Simulation summary

Compound & Case & Functional & Remark & Intrinsic-atomic-orbital (IAO) charge of Si (ground state) [e] \\
\hline
SiO$_{2}$ layer on the (110) surface of silicon & Si atom (bonded to 1 H at 1.60 Å, 1 O at 1.61 Å and 2 Si at 2.34 to 2.38 Å; bonded to the added H; 1.0 Å into the Si from the interface) at interstitial H (charge +1; 1.3 Å into the Si from the interface) in a stack & HSE06 hybrid DFT & one small model of the interface & 0.76 \\